Simulation summary

Within HSE06-D3(BJ)//r²SCAN+rVV10 with a ωB97M-V cluster correction, the reaction Si2Cl6(g) → Si2Cl5* + Cl* (dissociative adsorption) at the two atoms of one dimer (bare Si and bare Si) on otherwise H-covered Si(001)-2×1 (2.36 nm² cell) (remark: not checked against measurements) is found to have a reactant adsorption energy (negative if bound) of -0.66 eV and a ΔE_rxn (separated reactants → product) of -2.92 eV.

The reaction O-MoCl2(OH)2* + H2O → O-MoCl(OH)3* + HCl (co-reactant's ligand exchange; following O-H* + MoCl5 → O-MoCl4* + HCl and then O-MoCl4* + H2O → O-MoCl3(OH)* + HCl and then O-MoCl3(OH)* + H2O → O-MoCl2(OH)2* + HCl; the grafted Mo is bonded to one O of the surface) on SiO2(101) surface (α-cristobalite) bearing 4.9 OH/nm² as single silanols (1.63 nm² cell) was studied in ωB97M-V//r²SCAN+rVV10 with a CCSD(T) cluster correction (remark: not checked against measurements), where its adsorption energy before reaction (negative if bound) equals -0.81 eV.